Computed values

orthorhombic AcRh2Al5 in Immm, #71
functional: DFT (r2SCAN)
ρλ product along the least favorable axis: 25.2 ×10⁻¹⁶ Ω m²

tetragonal Co2RhPd in P4/mmm, #123
functional: DFT (r2SCAN)
ρλ product along the least favorable axis: 11.0 ×10⁻¹⁶ Ω m²
spin polarization P of the electric current: 38 %